clean (100)-oriented TiN surface, surface Ti atom (bonded to 5 N, and to In of the adsorbate; 0.1 Å below the adsorbate-free surface's top heavy atom) beside the adsorbed product of the step InMe3 → InMe2* + Me*, 0.86 nm⁻² coverage by r2SCAN on r2SCAN+rVV10 geometries (remark: the product may have lower forms) → atoms-in-molecules (AIM) charge on Ti in the ground state 1.74 e, Bader charge of Ti with the core hole (hole charge included) 1.37 e